DFT results

1. 3R-tungsten disulfide in R3m: PBE0@PBE theoretical smallest direct gap 3.039 eV [experimental value: smallest direct gap = 2.06 eV (3R, 77 K, A exciton transition energy, exciton binding not added)]
2. C3Ge2Si5 in I-4m2, at 3 GPa: BLYP density of states within about 0.2 eV of the Fermi level 0.162 states/eV per atom